Calculated properties

Within mBJ, K2RbSc3Se6 (space group Cm) (remark: doubtful) is found to have an average electron effective mass of 0.97 m_e.

Within r2SCAN+rVV10, Ti₂SSeTe₂ (space group R3m) is found to have an average electron effective mass of 0.98 m_e.

MgAl₂GeN₄ (space group I4̄2m) was studied in DFT-HSE06 (remark: doubtful), where its average electron effective mass equals 0.33 m_e.

Within DFT-r2SCAN, CuAu-ordered GaAlN2 (space group P-4m2) is found to have an average electron effective mass of 0.26 m_e.